Calculated properties

HfNiIrAl (F-43m) by r2SCAN meta-GGA => Hf 5d PDOS at EF (states/eV/Hf atom) 0.050, Ni 3d PDOS at EF (states/eV/Ni atom) 0.069, Ir 5d PDOS at EF (states/eV/Ir atom) 0.030, Al 3p PDOS at EF (states/eV/Al atom) 0.016
monoclinic C14H12N2O4S (P2_1, #4) by r2SCAN+rVV10 => average partial charge on carbon by Bader partitioning 0.02 e, average partial charge on hydrogen by Bader partitioning 0.10 e, average partial charge on oxygen by Bader partitioning -0.93 e, average partial charge on nitrogen by Bader partitioning -0.41 e, average partial charge on sulfur by Bader partitioning 3.09 e
triclinic C14H26N4O8S (P1, #1) by HSE06 hybrid DFT => calculated minimum direct band gap 6.27 eV, calculated band gap with SOC 6.24 eV
hexagonal Cl6LaNp (P-6, #174) by r2SCAN+rVV10 => convex hull distance ΔE_hull 25 meV atom⁻¹, cohesive energy per atom 4.80 eV/atom, ρ 4.75 g/cm3, ΔHf (incl. SOC) -2.643 eV/atom
monoclinic In5MoZr6 (P2/m, #10) by r2SCAN meta-GGA => resistivity–mean free path product along the worst axis 25.9 ×10⁻¹⁶ Ω m²
monoclinic HgLiNpO5 (C2/c, #15) by r2SCAN meta-GGA => shear modulus 19.8 GPa, modulus of elasticity 53.0 GPa, negative ratio of transverse to axial strain 0.34, ρ 7.34 g/cm3, bulk modulus under hydrostatic loading 50.8 GPa, A^U 1.9
Na2TlLaBr6 (R3) by r2SCAN+rVV10 => energy separation ΔE to the next valence band 0.61 eV
monoclinic C24H30CdN4O10S2 (C2, #5) by r2SCAN+rVV10 => Pugh's ratio B/G 2.44, longitudinal wave velocity 4.10 km/s, speed of sound (transverse waves) 2.11 km/s, Debye-averaged speed of sound 2.36 km/s, Debye temperature θD 334 K, minimal lattice thermal conductivity (k_min) 1.0 W/m·K